Calculated properties

unmodified ZrN (100) surface, ordered monolayer of the amine C6H7N (R-NH2 → RNH2*, R = phenyl); optB88-vdW on rev-vdW-DF2 geometries (remark: not checked against measurements; a small difference, which magnifies errors); reaction energy ΔEr per molecule inserted into the monolayer (from 3.18 to 3.82 molecules/nm², negative if downhill) -1.3 eV; reaction energy ΔEr per molecule inserted into the monolayer (from 3.82 to 4.77 molecules/nm², negative if downhill) -0.6 eV
unmodified NiAl (110) surface, ordered monolayer of the alcohol C8H18O (R-OH → RO* + ½ H2, R = octyl); rev-vdW-DF2 (remark: not checked against measurements; a small difference, which magnifies errors); reaction energy ΔEr per molecule inserted into the monolayer (from 3.46 to 4.33 molecules/nm², negative if downhill) -1.9 eV
bare wurtzite ZnO(10-10), ordered monolayer of the phosphonic acid C11H23O3P (R-PO(OH)2 → RPO3H* + H*, R = undec-10-enyl, H* on a surface anion); optB88-vdW on rev-vdW-DF2 geometries (remark: not checked against measurements; a small difference, which magnifies errors; at one density or more, a proton has passed between the heads, so the equation gives their average form); reaction energy ΔEr per molecule inserted into the monolayer (from 2.98 to 3.98 molecules/nm², negative if downhill) -3.3 eV
uncovered (110) surface of SnO2 with the rutile structure, ordered monolayer of the phosphonic acid C11H26NO3P (R-PO(OH)2 → RPO3H* + H*, R = 11-aminoundecyl, H* on a surface anion); optB88-vdW on rev-vdW-DF2 geometries (remark: not checked against measurements; sensitive to the slab's thickness; a small difference, which magnifies errors; at one density or more, a proton has passed between the heads, so the equation gives their average form; at one density or more, protons moved, so the layer isn't quite the equation's product); reaction energy ΔEr per molecule inserted into the monolayer (from 2.33 to 3.11 molecules/nm², negative if downhill) -3.8 eV
uncovered (110) surface of GeO2 with the rutile structure, ordered monolayer of C6H6O (R-OH → RO* + H*, R = phenyl, H* on a surface anion); BEEF-vdW on rev-vdW-DF2 geometries (remark: not checked against measurements; sensitive to the slab's thickness; a small difference, which magnifies errors); reaction energy ΔEr per molecule inserted into the monolayer (from 2.80 to 3.74 molecules/nm², negative if downhill) -0.2 eV
unmodified RuAl (110) surface, ordered monolayer of the carboxylic acid C19H38O2 (R-COOH → RCOO* + ½ H2, R = octadecyl); rev-vdW-DF2 (remark: not checked against measurements; r2SCAN+rVV10's magnetism here may be an artefact; a small difference, which magnifies errors); reaction energy ΔEr per molecule inserted into the monolayer (from 3.19 to 3.99 molecules/nm², negative if downhill) -3.2 eV; reaction energy ΔEr per molecule inserted into the monolayer (from 3.99 to 5.32 molecules/nm², negative if downhill) -2.8 eV
uncovered (110) surface of TiO2 with the rutile structure, ordered monolayer of the phosphonic acid C11H23O3P (R-PO(OH)2 → RPO3H* + H*, R = undec-10-enyl, H* on a surface anion); BEEF-vdW on rev-vdW-DF2 geometries (remark: not checked against measurements; sensitive to the slab's thickness; a small difference, which magnifies errors; at one density or more, protons moved, so the layer isn't quite the equation's product); reaction energy ΔEr per molecule inserted into the monolayer (from 2.61 to 3.49 molecules/nm², negative if downhill) -1.7 eV
bare (110)-oriented molybdenum surface, ordered monolayer of the phosphonic acid C18H39O3P (R-PO(OH)2 → RPO3H* + ½ H2, R = octadecyl); r2SCAN+rVV10 on rev-vdW-DF2 geometries (remark: not checked against measurements; a small difference, which magnifies errors); reaction energy ΔEr per molecule inserted into the monolayer (from 3.58 to 4.09 molecules/nm², negative if downhill) -4.8 eV
bare tetragonal SrTiO3(001), TiO2-ended, ordered monolayer of the phosphonic acid C4H11O3P (R-PO(OH)2 → RPO3H* + H*, R = butyl, H* on a surface anion); r2SCAN+rVV10 on rev-vdW-DF2 geometries (remark: not checked against measurements; a small difference, which magnifies errors); reaction energy ΔEr per molecule inserted into the monolayer (from 2.20 to 3.30 molecules/nm², negative if downhill) -3.8 eV
bare (111)-oriented iridium surface, ordered monolayer of the phosphonic acid C18H39O3P (R-PO(OH)2 → RPO3* + H2, R = octadecyl); rev-vdW-DF2 (remark: not checked against measurements; a thicker slab probably binds a little more strongly; a small difference, which magnifies errors); reaction energy ΔEr per molecule inserted into the monolayer (from 3.93 to 4.49 molecules/nm², negative if downhill) -2.7 eV; reaction energy ΔEr per molecule inserted into the monolayer (from 4.49 to 5.24 molecules/nm², negative if downhill) -1.6 eV
bare (111)-oriented silver surface, ordered monolayer of the carboxylic acid C12H24O2 (R-COOH → RCOO* + ½ H2, R = undecyl); r2SCAN+rVV10 on rev-vdW-DF2 geometries (remark: not checked against measurements; a small difference, which magnifies errors); reaction energy ΔEr per molecule inserted into the monolayer (from 3.97 to 4.63 molecules/nm², negative if downhill) -1.2 eV; reaction energy ΔEr per molecule inserted into the monolayer (from 4.63 to 5.56 molecules/nm², negative if downhill) -1.8 eV
4H-polytype SiC(0001) with every topmost Si atom bearing one OH, ordered monolayer of the silanetriol C4H12O3Si (O-H* + R-Si(OH)3 → O-Si(OH)2R* + H2O, R = butyl); rev-vdW-DF2 (remark: not checked against measurements; on the hexagonally stacked one of this polytype's two terraces; the silanes aren't cross-linked; a small difference, which magnifies errors); reaction energy ΔEr per molecule inserted into the monolayer (from 3.49 to 4.07 molecules/nm², negative if downhill) -0.3 eV; reaction energy ΔEr per molecule inserted into the monolayer (from 4.07 to 4.88 molecules/nm², negative if downhill) 2.5 eV
bare Pt(111), ordered monolayer of the carboxylic acid C13H10O2 (R-COOH → RCOO* + ½ H2, R = biphenyl-4-yl); optB88-vdW on rev-vdW-DF2 geometries (remark: not checked against measurements; a small difference, which magnifies errors); reaction energy ΔEr per molecule inserted into the monolayer (from 3.75 to 4.28 molecules/nm², negative if downhill) -1.8 eV; reaction energy ΔEr per molecule inserted into the monolayer (from 4.28 to 5.00 molecules/nm², negative if downhill) -1.5 eV
bare Ti(0001), ordered monolayer of the phosphonic acid C10H6F17O3P (R-PO(OH)2 → RPO3H* + ½ H2, R = 1H,1H,2H,2H-perfluorodecyl); rev-vdW-DF2 (remark: not checked against measurements; r2SCAN+rVV10's magnetism here may be an artefact; a small difference, which magnifies errors; at one density or more, a packing that reacted further is lower, so the layer may not last; at one density or more, without spin, though the layer may be magnetic); reaction energy ΔEr per molecule inserted into the monolayer (from 2.25 to 2.69 molecules/nm², negative if downhill) -4.3 eV
adsorbate-free monoclinic HfO2(001) surface, ordered monolayer of the phosphonic acid C6H2F5O3P (R-PO(OH)2 → RPO3H* + H*, R = pentafluorophenyl, H* on a surface anion); BEEF-vdW on rev-vdW-DF2 geometries (remark: not checked against measurements; the surface may rebuild to a lower form; a small difference, which magnifies errors; at one density or more, protons moved, so the layer isn't quite the equation's product; at one density or more, includes a rearrangement of the surface; at one density or more, the reference surface relaxed to a lower form); reaction energy ΔEr per molecule inserted into the monolayer (from 1.90 to 2.53 molecules/nm², negative if downhill) -2.0 eV
bare Nb(110), ordered monolayer of the thiol C4H10S (R-SH → RS* + ½ H2, R = butyl); optB88-vdW on rev-vdW-DF2 geometries (remark: not checked against measurements; a small difference, which magnifies errors); reaction energy ΔEr per molecule inserted into the monolayer (from 3.72 to 4.34 molecules/nm², negative if downhill) -3.1 eV; reaction energy ΔEr per molecule inserted into the monolayer (from 4.34 to 5.21 molecules/nm², negative if downhill) -2.0 eV
unmodified AlN (10-10) surface, ordered monolayer of the alcohol C4H10O (R-OH → RO* + H*, R = butyl, H* on a surface anion); optB88-vdW on rev-vdW-DF2 geometries (remark: not checked against measurements; a small difference, which magnifies errors); reaction energy ΔEr per molecule inserted into the monolayer (from 2.59 to 3.24 molecules/nm², negative if downhill) -4.4 eV; reaction energy ΔEr per molecule inserted into the monolayer (from 3.24 to 4.32 molecules/nm², negative if downhill) -3.0 eV